DFT results

Boltzmann equation in r2SCAN+U+rVV10 predicts that MoOF2 in No. 63 (temperature: 300) has a mean width of the phonons, as a share of their frequency, in r2SCAN+U with dispersion forces at 300 K of 3.2 % and a share of the lattice thermal conductivity that is tunnelling between modes at 300 K by the Boltzmann equation in r2SCAN+U of 5.42 %.
Boltzmann equation in r2SCAN+U+rVV10 gives molybdenum oxytrifluoride in No. 44 (temperature: 300) a mean width of the phonons, as a share of their frequency, in r2SCAN+U with dispersion forces at 300 K of 3.4 % and a share of the lattice thermal conductivity that is tunnelling between modes at 300 K by the Boltzmann equation in r2SCAN+U of 4.95 %.